First-principles data

compound, space group, theory, magnetic moment [μB per atom]
Br1 F1 Hg2, "I4mm, tetragonal", r2SCAN+rVV10, 0.0